Calculated properties

Within HSE06+D3, stibioclaudetite (SbAsO₃) is found to have a computed band-gap energy of 3.46 eV. Within HSE06, orthorhombic Mg₂TiS₄ [Cmm2] is found to have a computed band-gap energy of 1.84 eV.